Simulation summary

We ran DFT (r2SCAN) on a Zn atom (neighbours O at 1.97, 1.99, 2.02, 2.23 and 2.33 Å; nearest metal Zn at 2.78 Å; 3.89 Å from the defect) at interstitial H (charge +1; as a hydroxyl; nearest metals Ga at 2.3 Å, Ga at 2.4 Å, Zn at 2.6 Å, Zn at 2.6 Å and Ga at 2.9 Å) in amorphous-phase InGaZnO4 (remark: such values missed their lab check; a learned potential made the glass) and found that its QCC C_Q for Zn-67 is 17.7 MHz and its quadrupolar asymmetry parameter ηQ is 0.05.